compound & symmetry & system & method & E$_{f}$ [eV per atom] & lab value \\
\hline
LiIr & Fd-3m & - & GGA-PBE & -0.1 & - \\
Ba$_{2}$Ag$_{2}$C$_{3}$S$_{3}$ & R$\bar{3}$m & - & r2SCAN+rVV10 & -1.0 & - \\
tungsten cobalt boride WCoB & P$\bar{6}$2m & - & r²SCAN & -0.3 & - \\
rubidium lead iodide RbPbI$_{3}$ & Pnma & - & r²SCAN & -1.2 & - \\
YPt2B & P6222 & no spin & GGA-PBE & -1.0 & - \\
CaAlGeH & P3m1 & - & r2SCAN+rVV10 & -0.6 & - \\
lanthanum cobalt chromium oxide La$_{2}$CoCrO$_{6}$ & P$\bar{1}$ & - & r2SCAN+U & -2.8 & - \\
B19 TiPt & Pmma & - & r²SCAN & -1.0 & - \\
RbScSiO$_{4}$ & P31c & - & r²SCAN & -3.1 & - \\
MnHPO$_{4}$·H$_{2}$O & Ama2 & - & GGA-PBEsol & -1.6 & - \\
As$_{2}$O$_{3}$ & Fdd2 & - & r2SCAN+D4 & -1.3 & As2O3 (monoclinic, P21/c): formation enthalpy -1.36 eV/atom (298 K) \\
CdHfTeO$_{6}$ & P321 & - & r2SCANh & -2.1 & - \\
Na2Rh6Tl2Pb3 & P3m1 & - & r²SCAN & -0.1 & - \\
bismuth zinc titanium oxide Bi$_{2}$ZnTiO$_{6}$ & Pmm2 & - & HSE06+D3 & -1.8 & - \\
hafnium iron hydride HfFeH$_{3}$ & Cmcm & - & r²SCAN & -0.3 & - \\
NbBe4B & P-6m2 & no spin & r²SCAN & -0.2 & - \\
copper oxide CuO & P4$_{2}$/mmc & - & GGA-PBE & -0.6 & CuO (monoclinic, C2/c): formation enthalpy -157.3 kJ/mol \\
magnesium vanadium hydride Mg$_{2}$VH$_{6}$ & P4$_{2}$/mnm & - & r²SCAN & -0.2 & - \\
sodium copper zirconium sulfide NaCuZrS$_{3}$ & Cmcm & - & GGA-PBE & -1.2 & - \\
Li2CN2 & P42/mnm & - & r²SCAN & -0.7 & - \\
BaCu2Cd(CN)6 & P1 & - & r²SCAN & 0.1 & - \\
TaRu & P4/mmm & - & GGA-PBEsol & -0.3 & - \\
thulium osmium boride TmOs$_{3}$B$_{2}$ & P6/mmm & - & GGA-PBE & -0.3 & - \\
CrCsO3Br & C2/m, No. 12 & - & r2SCAN+U & -1.7 & - \\